First-principles data

We ran PBEsol on DyY<sub>2</sub>PdIn<sub>5</sub> (Amm2, no. 38) and found that its mean distance from Dy to its 11 nearest neighbours is 3.301 Å.